Calculated properties

H⁻ + (CF₃)₂CCH channel in DEA to gaseous (CF₃)₂C=CH₂, parent molecule: hexafluoroisobutene; B2GP-PLYP-D3(BJ)//ωB97X-D3(BJ) (remark: not checked against measurements); thermochemical reaction threshold ΔE(0 K) 4.31 eV
gas-phase dissociative ionization e⁻ + HfCp2F → HfCp2⁺ + F + 2 e⁻; B2GP-PLYP-D3(BJ)//ωB97X-D3(BJ) (remark: not checked against measurements); thermochemical reaction threshold ΔE(0 K) 12.14 eV
gas-phase dissociative ionization e⁻ + SnCl3(StBu) → SnCl3⁺ + StBu + 2 e⁻; B2GP-PLYP-D3(BJ)//ωB97X-D3(BJ) (remark: not checked against measurements); thermochemical reaction threshold ΔE(0 K) 11.56 eV
gas-phase electron-impact dissociative ionization OH + e⁻ → O⁺ + H + 2e⁻; ωB97M-V//ωB97X-D3(BJ) (remark: not checked against measurements); thermochemical reaction threshold ΔE(0 K) 18.17 eV
the gas-phase dissociative ionization e⁻ + Mo(O)Et → MoO + C2H5⁺ + 2 e⁻; ωB97M-V//ωB97X-D3(BJ) (remark: not checked against measurements); thermochemical reaction threshold ΔE(0 K) 10.70 eV
dissociative electron attachment to gas-phase ZnH(OH) yielding H⁻ and Zn(OH); B2GP-PLYP-D3(BJ)//ωB97X-D3(BJ) (remark: not checked against measurements); thermochemical reaction threshold ΔE(0 K) 2.86 eV
gas-phase dissociative ionization e⁻ + MoCl(NMe2) → Mo(NMe2) + Cl⁺ + 2 e⁻; r²SCAN-D4//ωB97X-D3(BJ) (remark: not checked against measurements); thermochemical reaction threshold ΔE(0 K) 17.63 eV
gas-phase dissociative ionization e⁻ + SnCl3(OEt) → SnCl2(OEt)⁺ + Cl + 2 e⁻; ωB97M-V//ωB97X-D3(BJ) (remark: not checked against measurements); thermochemical reaction threshold ΔE(0 K) 11.81 eV
dissociative electron attachment to gas-phase CH₂Cl yielding Cl⁻ and CH₂; ωB97M-V//ωB97X-D3(BJ) (remark: not checked against measurements); thermochemical reaction threshold ΔE(0 K) 0.52 eV
YCl₂⁻ + SiH₃ channel of dissociative attachment to Y(SiH₃)Cl₂ in the gas phase; CCSD(T)//ωB97X-D3(BJ) (remark: not checked against measurements); thermochemical reaction threshold ΔE(0 K) 0.83 eV
dissociative ionization of gaseous MoOFCl into MoFCl + O⁺ + 2 e⁻ by electron impact; CCSD(T)//ωB97X-D3(BJ) (remark: not checked against measurements; some of this molecule's thresholds have a large triples correction); thermochemical reaction threshold ΔE(0 K) 20.35 eV
dissociative ionization of gaseous HfClBr into HfBr + Cl⁺ + 2 e⁻ by electron impact; B2GP-PLYP-D3(BJ)//ωB97X-D3(BJ) (remark: not checked against measurements; spin-contaminated); thermochemical reaction threshold ΔE(0 K) 18.17 eV
dissociative ionization of gaseous TiF₂(NH₃) into TiF(NH₃) + F⁺ + 2 e⁻ by electron impact; B2GP-PLYP-D3(BJ)//ωB97X-D3(BJ) (remark: not checked against measurements; a ground state's spin is unsure); thermochemical reaction threshold ΔE(0 K) 24.09 eV
the gas-phase dissociative electron attachment e⁻ + GeMe3(SiMe3) → GeMe2(SiMe3) + CH3⁻; r²SCAN-D4//ωB97X-D3(BJ) (remark: not checked against measurements); thermochemical reaction threshold ΔE(0 K) 3.12 eV
the gas-phase dissociative electron attachment e⁻ + SOBr → SBr⁻ + O; PBE0-D3(BJ)//ωB97X-D3(BJ) (remark: not checked against measurements); thermochemical reaction threshold ΔE(0 K) 2.29 eV
dissociative electron capture by gaseous SO₂F to give SO₂⁻ and atomic fluorine; ωB97M-V//ωB97X-D3(BJ) (remark: not checked against measurements); thermochemical reaction threshold ΔE(0 K) 0.62 eV
F-atom loss on electron ionization of gaseous SeOF₄ (products: SeOF₃⁺ + F + 2 e⁻); B2GP-PLYP-D3(BJ)//ωB97X-D3(BJ) (remark: not checked against measurements); thermochemical reaction threshold ΔE(0 K) 13.22 eV
the gas-phase ion-pair formation e⁻ + CF3COF → CF3⁺ + FCO⁻ (much stretched) + e⁻, parent molecule: trifluoroacetyl fluoride; ωB97M-V//ωB97X-D3(BJ) (remark: not checked against measurements); thermochemical reaction threshold ΔE(0 K) 10.43 eV
gas-phase dissociative ionization e⁻ + CH2=C=O → CHCO + H⁺ + 2 e⁻, parent molecule: ketene; r²SCAN-D4//ωB97X-D3(BJ); thermochemical reaction threshold ΔE(0 K) 17.90 eV
the gas-phase dissociative ionization e⁻ + GaH2Me → GaH2 + CH3⁺ + 2 e⁻; PBE0-D3(BJ)//ωB97X-D3(BJ) (remark: not checked against measurements); thermochemical reaction threshold ΔE(0 K) 13.12 eV
the gas-phase ion-pair formation e⁻ + W(C2H4)(CO)5 → W(C2H4)(CO)4⁻ + CO⁺ + e⁻; PBE0-D3(BJ)//ωB97X-D3(BJ) (remark: not checked against measurements); thermochemical reaction threshold ΔE(0 K) 13.90 eV
the gas-phase dissociative electron attachment e⁻ + MoCl3 → MoCl2 + Cl⁻; r²SCAN-D4//ωB97X-D3(BJ) (remark: not checked against measurements); thermochemical reaction threshold ΔE(0 K) 0.47 eV
the gas-phase ion-pair formation e⁻ + InI2 → InI⁺ + I⁻ + e⁻; B2GP-PLYP-D3(BJ)//ωB97X-D3(BJ) (remark: not checked against measurements); thermochemical reaction threshold ΔE(0 K) 6.83 eV
the gas-phase ion-pair formation e⁻ + SiH(OMe)2 → SiH(OMe)⁻ + OCH3⁺ (rearranged) + e⁻; CCSD(T)//ωB97X-D3(BJ) (remark: not checked against measurements); thermochemical reaction threshold ΔE(0 K) 10.12 eV